DFT results

monoclinic Ga2InP3 (100) surface (space group C2, no. 5), 17.7 Å film by HISS+SOC => ionization energy 5.9 eV
monoclinic Sc2Ge2Se5 (010) surface (space group Cm, no. 8), 8.2 Å film by PBEsol => ionization energy 5.0 eV
monoclinic AuSrSbTe3 (010) surface (space group P2_1/m, no. 11), 6.6 Å film by HSE06 => ionization energy 4.8 eV
ZnSe (space group P42/mnm), (100) surface, 10.3 Å film by r2SCAN+D3(BJ) => ionization energy 6.0 eV; vs experiment: ZnSe (F-43m): ionisation energy = 6.7 eV (approximate)
trigonal LiRbTeCl6 (11-20) surface (space group P312, no. 149), 6.6 Å film by r2SCAN => ionization energy 6.8 eV
rhombohedral ordered K2.5Li0.5Sb (11-20) surface (space group R-3m, no. 166), 11.9 Å film by PBEsol => ionization energy 2.8 eV
monoclinic TaSr2N3 (001) surface (space group C2/c, no. 15), 18.7 Å film by HSE06 => ionization energy 4.6 eV
monoclinic TlRbS (110) surface (space group C2/m, no. 12), 12.6 Å film by HSE06 => ionization energy 4.0 eV